First-principles data

Within LDA on r2SCAN+rVV10 geometries, anatase TiO2 (101) (bulk I41/amd, free-standing slab, 6 cation layers) (2×1 cell, bare, 2 Gd on Ti sites and 1 O vacancy per 39 Å² cell, dopants in the outermost cation layer) (remark: not checked against measurements) is found to have a solution energy (taking up bixbyite Gd2O3 and giving off rutile TiO2) of 0.680 eV per Gd and a doping-induced change in the vacuum level difference (dopant-side surface minus opposite surface) of -1.29 eV.